clean p(2×2)-reconstructed Ge(100) surface with asymmetric dimers, reaction B2H6 → B2H5* + H*, lateral cell area 1.28 nm², under 10 Pa of gas
functional: transition-state theory on HSE06-D3(BJ)//r2SCAN+rVV10
remark: r2SCAN+rVV10 missed its lab check on sticking probabilities; a lower path may exist; other bonds change too; the product can fall back, so it assumes a further step that takes 1 s
log10 of net reaction events per site per second at 150 °C, disregarding competing reactions: -0.2
log10 of net reaction events per site per second at 250 °C, disregarding competing reactions: 0.1
log10 of net reaction events per site per second at 350 °C, disregarding competing reactions: -0.9
log10 of net reaction events per site per second at 450 °C, disregarding competing reactions: -2.2

amorphous In-Ga-Zn oxide (In:Ga:Zn = 2:1:1), In atom (bonded to 6 O at 2.15 to 2.27 Å), defect-free, quenched sample 7
functional: HSE06 on r2SCAN geometries
remark: such values missed their lab check, which had only other elements; a learned potential made the glass
quadrupole coupling constant C_Q of ¹¹⁵In: -148 MHz

Ga-Zn-O in the amorphous phase (Ga:Zn at. ratio 1:2), Ga atom (neighbours O at 1.79, 1.83 and 1.84 Å; nearest metal Ga at 2.88 Å; 1.75 Å from the defect) at an O vacancy (charge +1; the missing O was bonded to 2 Ga and 1 Zn; nearest metals Ga at 1.7 Å, Ga at 1.7 Å, Zn at 2.2 Å, Zn at 2.7 Å and Zn at 3.6 Å)
functional: HSE06 on r2SCAN geometries
remark: a learned potential made the glass; this form is never the stable one in HSE06
s-projected atomic spin population (PAW sphere): 0.022 electrons
on-site p spin magnetisation within the PAW radius: 0.063 electrons
d spin density integrated over the atom's PAW sphere: 0.017 electrons

CHCCHCO adsorbed on the Rh (111) facet
functional: rev-vdW-DF2
remark: this method missed its lab check
adsorption energy (negative values indicate binding): -4.12 eV
ΔE$_f$ (vs. CH$_4$(g), H$_2$O(g), H$_2$(g)): 4.46 eV

polar orthorhombic (Pca21) ZrO2 with Y on 6.25% of the cation sites and compensating vacancies on 1.56% of the O sites, clamped to the polar phase's (001) plane at -3% biaxial strain, in its own lowest orientation, one quasi-random Zr30Y2O63 cell
functional: DFT (PBEsol)
remark: not checked against measurements
relative energy with respect to the ferroelectric Pca2_1 film: -58.2 meV per formula unit

cubic BAs [F-43m], interstitial Al, charge +1, no free-carrier scattering, 1e20 defects/cm³
functional: PBEsol (partly with r2SCAN force constants) + T-matrix and Boltzmann transport
remark: the same calculation in r2SCAN missed its lab check on dopants that give free carriers; rough, as its electronic state depends on the k-points; the force constants are rough
⟨τ$_{ph}$-def⁻¹⟩ at 1.5 THz (IFC perturbation only): 0.45 ns⁻¹
⟨τ$_{ph}$-def⁻¹⟩ at 2 THz (IFC perturbation only): 1.6 ns⁻¹
⟨τ$_{ph}$-def⁻¹⟩ at 3 THz (IFC perturbation only): 12 ns⁻¹
⟨τ$_{ph}$-def⁻¹⟩ at 4 THz (IFC perturbation only): 71 ns⁻¹
⟨τ$_{ph}$-def⁻¹⟩ at 6 THz (IFC perturbation only): 110 ns⁻¹
⟨τ$_{ph}$-def⁻¹⟩ at 8 THz (IFC perturbation only): 76 ns⁻¹

Ga$_2$O$_3$ in the amorphous state, O atom (neighbours Ga at 1.85 Å (which has 3 O), Ga at 1.87 Å (5 O), Ga at 1.95 Å (5 O); 3.43 Å from the defect) at an O vacancy holding one H (charge 0; as H on metal; the missing O was bonded to 3 Ga; nearest metals Ga at 1.8 Å, Ga at 2.2 Å, Ga at 2.2 Å, Ga at 3.0 Å and Ga at 3.2 Å)
functional: LAK on r2SCAN geometries
remark: not checked against measurements; a learned potential made the glass; this form is never the stable one in HSE06
¹⁷O isotropic hfcc: -48.1 MHz
smallest-magnitude principal component of the oxygen-17 hyperfine interaction: -40.6 MHz
oxygen-17 principal hyperfine parameter A of intermediate magnitude: -41.0 MHz
oxygen-17 principal hyperfine parameter A of largest magnitude: -62.6 MHz

reaction Ta(N(CH3)2)2* + H* → Ta(N(CH3)2)* + HN(CH3)2* on Al-terminated Al3Ta(110)
functional: rev-vdW-DF2
remark: the saddle is only one stage's, and another may be higher; DFT didn't follow the whole path
Ta-N bond length in the transition state (breaking bond): 3.22 angstrom
r(N···H) of the newly forming bond in the transition structure: 1.03 angstrom
ν$_{imag}$ of the transition state (magnitude, slab frozen): 112 cm^-1
net QTAIM charge on the adsorbate in the transition state: -0.14 e
ZPE correction to E$_a$,fwd: 0.14 eV

N dangling bond with three Ga back bonds close to the interface of Al$_2$O$_3$ on (0001) GaN, 1.0 Å into the GaN from interface 2, the N face, (000-1), of GaN against Al2O3, total charge 0, reaction: N• + H2 → N-H + H
functional: r2SCAN meta-GGA
remark: one path at one site in one model; not checked against measurements
activation energy for the reverse reaction, E$_a$,r: 0.48 eV

GaP (gallium monophosphide) [F$\bar{4}$3m, no. 216], perfect dislocation with an angle of 60° between Burgers vector and line direction, Burgers vector 1/2⟨110⟩, line along ⟨110⟩, glide plane (111), core structure: glide set, with a 5/7 ring and a single period, dipole array with cores 19 Å apart
functional: r2SCAN meta-GGA
remark: not checked against measurements
min. bond angle (Ga core): 93 deg
upper limit of the bond-angle range at the Ga core: 143 deg
lowest Voronoi volume change per atom with respect to the bulk, Ga core: -6.7 %
maximum change in atomic Voronoi volume relative to bulk at the Ga core: 18.7 %

gas-phase ion-pair formation e⁻ + c-C4F7 → c-C4F6⁺ + F⁻ + e⁻, parent molecule: heptafluorocyclobutyl radical
functional: r2SCAN-D4//ωB97X-D3(BJ)
remark: not checked against measurements
0 K thermochemical threshold energy: 9.92 eV

the aqueous cleavage of the Si-N bond of SiH-NH at a corner of the cage Si4(NH)6, whose other corners bear H (a cluster model of silicon nitride) by H3PO4, 3 further explicit waters, etchant at 1 mol/L, direct path with no adduct
functional: PBE0-D3(BJ)/SMD//B3LYP-D4
remark: this method missed its lab check
ΔG$_{RC}$ relative to isolated reactants (T = 25 °C): -16.3 kJ/mol
free-energy barrier from the separated reactants at 25 °C for forming Si–O and breaking Si–N with 3 H transfers: -2.1 kJ/mol
product-complex free energy at 25 °C, referenced to the free reactants: -123.9 kJ/mol

Al (aluminium) [Fm$\bar{3}$m, no. 225], tensile axis ∥ [100], all other σ$_{ij}$ = 0
functional: r2SCAN meta-GGA
remark: past the first instability in r2SCAN
separation of the neighboring aluminum atoms pulled apart most under tensile loading to 35% strain: 3.299 angstrom
separation of the neighboring aluminum atoms pulled apart most under tensile loading to 37.5% strain: 3.338 angstrom

atomic O adsorbed on hydroxylated rutile SnO2(110), with 4.7 terminal OH and 4.7 bridging OH per nm², coverage 0.78 per nm², reacted: O2H (with OH from the surface, on Sn)
functional: r2SCAN+rVV10
remark: not checked against measurements; depends on the slab's thickness; other products may be lower
energy change on reactive adsorption of the gas-phase molecule (negative if exothermic): -1.92 eV

gaseous PH(NHMe)2, name: bis(methylamino)phosphine
functional: ωB97X-D3(BJ)
stockholder (Hirshfeld) charge on P: 0.13 e
partial charge (Hirshfeld) of the lone H on central P: -0.02 e
Hirshfeld charge on each methylamido ligand: -0.05 e

hydrogen-terminated 4H-SiC(0001) surface with one H bonded to each topmost Si, reaction Si-H* + MoOCl4 → Si-(MoOCl4·H)*, surface cell area 0.98 nm²
functional: optB88-vdW//r2SCAN+rVV10
remark: r2SCAN+rVV10 missed its lab check on barriers; on the hexagonally stacked one of this polytype's two terraces
ΔE‡ relative to the separated reactants: 1.06 eV